Computed values

| Compound | Case | Functional | Remark | Result |
|---|---|---|---|---|
| reaction of Si(NH2)F2-NHSiH3 (Si3N4 cluster model) with two HF in water to break the Si–N bond | 3 more waters included explicitly, 1 mol dm⁻³ etchant with its components already associated, proceeds associatively | ωB97M-V/SMD//B3LYP-D4 | this method missed its lab check; no saddle was found, so a constrained structure stands in for it | electronic energy of TS4 (Si–N bond cleavage) relative to the separated reactants -138.5 kJ/mol |
| non-crystalline In–Ga–Zn oxide with [In]:[Ga]:[Zn] = 2:3:1 | Ga atom (bonded to 5 O at 1.83 to 1.99 Å), defect-free, melt-quenched sample 5 | r2SCAN | such values missed their lab check; a learned potential made the glass | gallium-71 quadrupolar coupling C_Q 23.4 MHz; electric field gradient asymmetry parameter 0.32 |
| I-adsorbed Ir(100) (θ = 3.4 I/nm², initially adsorbate-free surface) | reaction HI(g) → I(surface) + 1/2 H2(g), cell area 1.18 nm² | RPBE//r²SCAN+rVV10 | r2SCAN+rVV10 missed its lab check | coverage-averaged reaction energy, 0 → this coverage -1.64 eV |
| Hf0.5Zr0.5O2 (polar orthorhombic, No. 29) doped with Ba and W on 6.25% and 6.25% of the cation sites respectively | stress-free, Hf14Zr14Ba2W2O64 SQS supercell, one configuration | HSE06 on r²SCAN+rVV10 geometries | not checked against measurements | calculated electronic band gap (counting any defect levels) 3.9 eV |